Calculated properties

isolated slab with 8 metal-atom layers built from bulk ferroelectric Pca21 HfO2 in the (101) orientation, spontaneous polarization along c, positive termination gains 1 F⁻ and negative termination has 1 O swapped for F, both per 36 Å²; HSE06 on r2SCAN+rVV10 geometries (remark: not checked against measurements); surface energy (mean of both faces, relative to the crystal and free HF and H2O at 0 K): 1.02 J/m²; energy relative to the bulk monoclinic (P21/c) phase and free HF and H2O at 0 K: 363.4 meV per cation; energy of the crystal that it was cut from relative to the bulk monoclinic (P21/c) phase: 72.4 meV per cation; energy change from the bare film (per pair of charges put on the faces, taking up HF and giving off H2O, negative if favorable): -4.083 eV; vacuum level at the polarization's positive face minus that at its negative face: -0.58 eV; change in ionisation energy from the bare film (from the bulk band edge, mean of both faces): 0.63 eV
isolated slab with 8 metal-atom layers built from bulk ferroelectric Pca21 ZrO2 in the (101) orientation, c as the polar axis, biaxial strain of -3%, OH⁻/H⁺ adsorbed on the positive/negative polar surfaces, 1 each per 35 Å²; LDA on r2SCAN+rVV10 geometries (remark: not checked against measurements); surface energy (mean of both faces, relative to the equally strained crystal and free H2O at 0 K): 1.19 J/m²; energy relative to the bulk monoclinic (P21/c) phase without strain and free H2O at 0 K: 394.0 meV per cation; energy of the equally strained crystal that it was cut from relative to the bulk monoclinic (P21/c) phase without strain: 69.0 meV per cation